B2 RhAl (Pm-3m), -0.75% biaxial strain in the (001) plane | MACE-MPA-0 (machine-learned potential) | strain energy: 1.557 meV per atom | average in-plane stress (tensile positive): -2.459 GPa
titanite-type CaGe2O5 (C2/c), +1.2% isotropic strain within the (100) plane | r2SCAN | strain energy: 2.992 meV per atom | average in-plane stress (tensile positive): 3.867 GPa
Rb3KCu2Sb2 (Pm), [100] axis strained uniaxially by -3.6% | PET-OMAD-S (machine-learned potential) | strain energy: 1.499 meV per atom | uniaxial normal stress (compression negative): -0.360 GPa
Hf2PtS2Se4 (Cm), [001] axis strained uniaxially by +1% | MACE-MPA-0+D3(BJ) (machine-learned potential) | strain energy: 0.252 meV per atom | uniaxial normal stress (compression negative): 0.359 GPa
Mg2Cd5Te7 (R3m), +1.5% biaxial strain in the (0001) plane | PET-MAD-S 1.6 (machine-learned potential) | strain energy: 2.871 meV per atom | average in-plane stress (tensile positive): 0.901 GPa
Ag8In3Sn (R3m), +3% uniaxial strain along [0001], other dimensions held | PET-OMat-S (machine-learned potential) | strain energy: 5.761 meV per atom | uniaxial normal stress (compression negative): 2.787 GPa
chalcopyrite AgAlSe2, +0.5% isotropic strain within the (001) plane | PBEsol | strain energy: 0.199 meV per atom | average in-plane stress (tensile positive): 0.273 GPa
Ni2AgS4 (P2/m), -2.4% isotropic strain within the (001) plane | PET-OMat-S (machine-learned potential) | strain energy: 7.866 meV per atom | average in-plane stress (tensile positive): -2.940 GPa
tetragonal InTe (I4/mcm), -2.4% biaxial strain parallel to (100), zero out-of-plane strain | PBEsol | strain energy: 8.626 meV per atom | average in-plane stress (tensile positive): -2.003 GPa
Zr3In2S6 (C2/m), -2.25% biaxial strain in the (010) plane, other dimensions held | PET-OMAD-S (machine-learned potential) | strain energy: 7.900 meV per atom | average in-plane stress (tensile positive): -2.614 GPa
Y2Co5P2 (P4/mmm), +1.5% isotropic strain within the (001) plane | SevenNet-0 (machine-learned potential) | strain energy: -2.322 meV per atom | average in-plane stress (tensile positive): -1.497 GPa
La4Ti3O12 (R-3), +1.8% [11-20]/[1-100] shear strain | MACE-MPA-0+D3(BJ) (machine-learned potential) | strain energy: 1.061 meV per atom | stress in shear: 1.543 GPa